DFT results

Compound  Symmetry  Theory  Result
monoclinic IrMgO$_4$  P2$_1$/c, monoclinic  hybrid DFT (HSE06)  calculated direct band gap 0.94 eV; calculated density 7.19 g/cm3; decomposition energy ΔE$_d$ (compound minus competing phases) 109 meV per atom
monoclinic As$_8$B$_{15}$InP$_8$  C2, monoclinic  r2SCANh  E$_{form}$ -0.19 eV atom⁻¹
hexagonal LiPdSi  P6$_3$/mmc, hexagonal  DFT (r2SCAN)  E$_{form}$ -0.53 eV atom⁻¹
cubic Ge$_3$P$_4$  P-43m, cubic  hybrid DFT (HSE06)  atomic volume 20.3 A^3/atom
gudmundite (FeSSb)  -  hybrid DFT (HSE06)  calculated direct band gap 1.67 eV; calculated E$_g$ (with SOC) 1.29 eV
trigonal SrSiTeO$_{6}$  P312, #149  DFT (r2SCAN)  calculated density 4.88 g/cm3; energy of cohesion 5.17 eV atom⁻¹
cubic BiRhSe  P2$_1$3, cubic  r2SCAN+rVV10  shear modulus 64 GPa; E-modulus 163 GPa
CaPd2PH  Cmcm  r2SCAN+rVV10  E$_{form}$ -0.81 eV atom⁻¹